First-principles data

compound & space group & case & functional & atomic volume [Å³ per atom] \\
\hline
hexagonal Ag3Cd & P6_3/mmc & +0.75% uniaxial deformation along [0001] & MACE-MPA-0 (machine-learned potential) & 18.8 \\
CrBiMoSb3 & Pm & -1.2% uniaxial strain along [100] & GGA-PBEsol & 23.0 \\